Simulation summary

formula & space group & theory & result \\
\hline
monoclinic zirconium selenide (Zr$_2$Se) & C2/m & HSE & calculated band gap 0.00 eV \\
orthorhombic magnesium vanadium oxide (MgV$_2$O$_4$) & Pbcm & r2SCAN+U & m$_e$* (DOS) 5.7 mₑ; N$_C$ (300 K) 3.4e+20 cm⁻³; E(next same-spin CB) − E(lowest CB) 0.00 eV; valence-band hole effective mass 13 mₑ; hole DOS effective mass 17 mₑ; effective valence band density of states (300 K) 1.8e+21 cm⁻³ \\